First-principles data

Calculations on the surface reaction cyclo[CH(CH₂CH₃)CH₂CH₂CH₂CH₂CH₂](ads) → cyclo[C(CH₂CH₃)CH₂CH₂CH₂CH₂CH₂](ads) + H(ads) on Ru(101̄5) with harmonic transition-state theory on optB88-vdW//rev-vdW-DF2 (remark: the same calculation in rev-vdW-DF2 missed its lab check on barriers) yield a lg(k_fwd/s⁻¹) at 200 °C of 6.6, a lg(k_fwd/s⁻¹) at 300 °C of 7.6, a lg(k_fwd/s⁻¹) at 400 °C of 8.3, a log10(k_rev/s⁻¹) at 300 °C, per site at unit coverages of 5.2 and a log10 of the reaction probability per gas-surface collision at 300 °C of 0.0. Calculations on e + GaBr₃(C₂H₄) → Br + GaBr₂(C₂H₄)+ + 2e (dissociative ionization, gas phase) with r2SCAN-D4//ωB97X-D3(BJ) (remark: not checked against measurements) yield a thermodynamic threshold energy at 0 K of 10.49 eV. With ωB97X-D3(BJ), we obtain for gaseous TiCl3(OPh) (name: trichloro(phenoxo)titanium) a zero-point vibrational energy of 2.728 eV. With one-shot HSE06 on r2SCAN+rVV10 orbitals and geometries, we obtain for a free-standing (1̄11) slab of monoclinic (P21/c) HfO₂ with 5 cation layers (4 H₂O adsorbed on each surface per 44 Å² cell) (remark: the same calculation in r2SCAN+rVV10 missed its lab check) a specific surface energy (mean of both faces, relative to the crystal and free H2O at 0 K) of -0.30 J/m2 and a mean H₂O uptake energy per molecule, relative to the adsorbate-free film (negative if downhill) of -0.974 eV. Calculations on rutile TiO₂ ((100) film strained 25% of the way to the lattice of RhO2, space group Pnnm) with HSE06 on r2SCAN+rVV10 geometries (remark: not checked against measurements) yield a calculated electronic band gap of 3.39 eV. Calculations on the band of the Si-N stretch of NH2 bonded to Si (mixed with the motion of the slab's own bonds; 2 modes per cell) at the reacting site before the step N-H* + SiMe3(NMe2) → N-SiMe2(NMe2)* + CH4 on β-Si₃N₄(0001) with 6.0 NH₂/nm² and 6.0 NH/nm² (1.5 nm² supercell) with DFT (PBEsol) (remark: such values missed their lab check in r2SCAN+rVV10) yield an intensity-weighted average harmonic wavenumber of 827 cm-1. Calculations on an O atom (bonded to 3 In and 1 Ga; 3.93 Å from the defect) at an O vacancy holding one H (charge -1; as H on metal; the missing O was bonded to 1 In and 2 Ga; nearest metals Ga at 1.9 Å, Ga at 2.0 Å, In at 2.2 Å, In at 3.1 Å and Ga at 3.2 Å) in amorphous ternary oxide containing indium and gallium in a mole ratio of 1 to 1 with DFT (r2SCAN) (remark: not checked against measurements; a learned potential made the glass; it may ionize in a larger cell; metals trap two of the electrons, and in HSE06 such forms are almost never as stable as charge +1; without the cell's charged background, about 0.2 eV higher per unit of positive charge; with the core hole its sign may differ) yield an initial-state O 1s core-level shift (CLS) from the mean O binding energy in the defect-free film of 0.16 eV and an initial-state ΔBE(O 1s) vs. the same atom without the defect of -0.01 eV. With DFT (r2SCAN), we obtain for AlN in P6₃mc, hexagonal (B4 structure, uniaxial strain ε_zz with z ⊥ (0001), ε_xx = ε_yy = 0) a strain energy at 16.5% tensile strain of 282.9 meV atom⁻¹ and a strain energy at 18% tensile strain of 321.8 meV atom⁻¹. Calculations on an O atom (bonded to 2 In and 1 Ga; to 3 In and 1 Ga without the defect; 3.33 Å from the defect) at an O vacancy holding one H (charge -1; as H on metal; the missing O was bonded to 3 In and 1 Ga; nearest metals In at 1.6 Å, In at 1.7 Å, In at 2.5 Å, In at 3.3 Å and In at 3.4 Å) in amorphous multicomponent oxide with In, Ga and Zn cations in a mole ratio of 4:1:1 with DFT (r2SCAN) (remark: such values missed their lab check; a learned potential made the glass; it may ionize in a larger cell; metals trap two of the electrons, and in HSE06 such forms are almost never as stable as charge +1) yield a nuclear quadrupole coupling constant C_Q of ¹⁷O of -2.90 MHz and a η_Q of 0.66. With rev-vdW-DF2, we obtain for Al(CH2CHCH2)(CH3)2 adsorbed on Al/Ir-terminated IrAl(110) (remark: this method missed its lab check on binding energies; some starts fell apart, so it may be short-lived) a ΔG_ads (harmonic approximation, 200 °C, 10 Pa) of -1.25 eV, a ΔG_ads (harmonic approximation, 300 °C, 10 Pa) of -0.93 eV and a ΔG_ads (harmonic approximation, 400 °C, 10 Pa) of -0.61 eV. With scalar-relativistic MP2, we obtain for an isolated Ne⁰–S⁰ atom pair (state: lowest found, energy reference: free atoms) (remark: not checked against measurements) a two-body interaction energy at 0.35 Å separation of 1056.0 eV, a two-body interaction energy at 0.4 Å separation of 768.2 eV, a two-body interaction energy at 0.45 Å separation of 581.8 eV, a two-body interaction energy at 0.5 Å separation of 454.0 eV, a two-body interaction energy at 0.6 Å separation of 264.3 eV and a two-body interaction energy at 0.7 Å separation of 150.0 eV. With rev-vdW-DF2, we obtain for adsorbed COH on Al-terminated θ-CuAl₂(001) a minimum bond length from adsorbed-species carbon to surface aluminum of 2.01 Å, a C–O bond distance in the adsorbate of 1.41 Å and an O–H bond distance in the adsorbate of 0.97 Å. Calculations on tetragonal P42/nmc HfO₂ with Si substituting 6.25% of the cations (ε_xx = ε_yy = +1% referred to the polar phase's (001) plane, this phase's own lowest-energy orientation, one SQS realization, Hf₃₀Si₂O₆₄) with DFT (PBEsol) (remark: the same calculation in r2SCAN+rVV10 missed its lab check; the tetragonal cell is distorted, and is tetragonal only on average) yield a mean static k value at fixed strain of 24.5, a static ε^S_33 in the film frame, with the fourfold axis in the film plane of 27.5, a smallest eigenvalue of the static ε_r tensor at zero strain change of 18.5, an intermediate principal value of the clamped static dielectric tensor of 24.6 and a highest principal static relative permittivity at constant strain of 30.4. With ωB97M-V/C-PCM//B3LYP-D4, we obtain for the reaction in which H₂O₂ in water oxidizes the aluminum–antimony bond of the AlSb model cluster Al(OH)₂(H₂O)-SbH₂ (1 M etchant, +3 explicit H2O, multi-step oxidation) (remark: this method missed its lab check; the change with temperature is unreliable; the metal has fewer neighbors than in many solids, so may react far more easily than its film; the metal may hold too few waters; ωB97M-V's barriers on metals are below measured ones) a log10 of the per-bond transition state theory rate in s⁻¹ at 80 °C in 1 M etchant of 4.2. With RPBE on rescaled r2SCAN geometries, we obtain for Nᵢ in Al₃Ru₂ in I4/mmm, tetragonal (N₂ partial pressure of 1 bar, provided no compound precipitates) (remark: not checked against measurements) a log₁₀ solubility of N (N/host atomic ratio) at 100 °C of -17.3, a log₁₀ solubility of N (N/host atomic ratio) at 400 °C of -11.8 and a log₁₀ solubility of N (N/host atomic ratio) at 800 °C of -9.2. Calculations on the surface reaction Al(CH₃CH(CH₂)CH₃)2Cl(ads) → Al(CH₃CH(CH₂)CH₃)Cl(ads) + CH₃CH(CH₂)CH₃(ads) on Al₃Sc(111) with mixed Al/Sc termination with harmonic transition-state theory on optB88-vdW//rev-vdW-DF2 (remark: the same calculation in rev-vdW-DF2 missed its lab check on barriers) yield a lg(k_fwd/s⁻¹) at 200 °C of 6.0, a lg(k_fwd/s⁻¹) at 300 °C of 7.2, a lg(k_fwd/s⁻¹) at 400 °C of 8.0, a log10(k_rev/s⁻¹) at 300 °C, per site at unit coverages of 7.3 and a log10 of the reaction probability per gas-surface collision at 300 °C of 0.0.